ZnMg<sub>3</sub>O<sub>2</sub>S<sub>2</sub> (Pmm2, No. 25) / DFT (r2SCAN) (remark: doubtful: the cell and its end members may not have kept one structure) / mixing energy relative to Mg<sub>2</sub>OS and Zn<sub>2</sub>OS in the Pmmn structure: -30.13 meV/atom